Computed values

bilayer of HfSSe (Se-Hf-S from the bottom) on HfSSe (S-Hf-Se from the bottom) in AbC AbC stacking, sites lettered from the bottom, anions in capitals by rev-vdW-DF2 (remark: not checked against measurements; sensitive to the choice of valence shells) → vertical distance between the nearest atomic planes of adjacent layers 3.022 Å
HfSSe (Se-Hf-S from the bottom) on HfSe₂ bilayer with both layers on AbC sites, sites lettered from the bottom, anions in capitals, strained to a common lattice by r2SCAN+rVV10 (remark: not checked against measurements) → vertical distance between the nearest atomic planes of adjacent layers 3.122 Å, potential step (top vacuum minus bottom vacuum) 67.4 mV, rigid-layer shear (C) mode frequency 15.1 cm^-1, interlayer breathing mode frequency in the rigid-layer approximation 27.8 cm^-1, interlayer electron transfer (bottom to top) 0.13 ×10¹² cm⁻²
bilayer of BiTeI (Te-Bi-I from the bottom) on BiTeI (I-Bi-Te from the bottom) in AcB CaB stacking, sites lettered from the bottom, anions in capitals by r2SCAN+rVV10 (remark: not checked against measurements) → vertical distance between the nearest atomic planes of adjacent layers 3.216 Å, potential step (top vacuum minus bottom vacuum) -37.6 mV, rigid-layer shear (C) mode frequency 12.7 cm^-1, interlayer breathing mode frequency in the rigid-layer approximation 21.3 cm^-1, interlayer electrostatic potential difference (top minus bottom, averaged over each layer's atoms) -37.4 mV, interlayer electron transfer (bottom to top) 1.29 ×10¹² cm⁻²
bilayer of GaSe-type Ga2SeTe (Se-Ga-Ga-Te from the bottom) in AbbA CaaC stacking, sites lettered from the bottom, anions in capitals by r2SCAN+rVV10 → vertical distance between the nearest atomic planes of adjacent layers 3.449 Å, rigid-layer shear (C) mode frequency 11.7 cm^-1, interlayer breathing mode frequency in the rigid-layer approximation 22.3 cm^-1
bilayer of GaSe-type GaInSe2 (Se-Ga-In-Se from the bottom) on SnSe2 in AbC AbbA stacking, sites lettered from the bottom, anions in capitals, strained to a common lattice by LDA (remark: not checked against measurements) → vertical distance between the nearest atomic planes of adjacent layers 2.844 Å, potential step (top vacuum minus bottom vacuum) -138.1 mV, rigid-layer shear (C) mode frequency 18.3 cm^-1, interlayer breathing mode frequency in the rigid-layer approximation 26.4 cm^-1
bilayer van der Waals heterostructure of MgBr₂ on ZrSe₂ in the antiparallel AbC AcB configuration, sites lettered from the bottom, anions in capitals, strained to a common lattice by LDA (remark: not checked against measurements) → vertical distance between the nearest atomic planes of adjacent layers 3.030 Å, potential step (top vacuum minus bottom vacuum) 185.9 mV, rigid-layer shear (C) mode frequency 16.6 cm^-1, interlayer breathing mode frequency in the rigid-layer approximation 33.4 cm^-1
2L GaS in the parallel AbbA BccB structure, under a vertical pressure of 1 GPa, sites lettered from the bottom, anions in capitals by rev-vdW-DF2 (remark: not checked against measurements) → vertical distance between the nearest atomic planes of adjacent layers 2.965 Å, potential step (top vacuum minus bottom vacuum) -23.1 mV, rigid-layer shear (C) mode frequency 20.1 cm^-1, interlayer breathing mode frequency in the rigid-layer approximation 37.6 cm^-1, interlayer electrostatic potential difference (top minus bottom, averaged over each layer's atoms) -23.1 mV
bilayer of GaSe-type GaInS2 (S-In-Ga-S from the bottom) on SnSe2 in AbC AbbA stacking, sites lettered from the bottom, anions in capitals, strained to a common lattice by LDA (remark: not checked against measurements) → vertical distance between the nearest atomic planes of adjacent layers 2.844 Å, potential step (top vacuum minus bottom vacuum) 297.5 mV, rigid-layer shear (C) mode frequency 17.3 cm^-1, interlayer breathing mode frequency in the rigid-layer approximation 27.9 cm^-1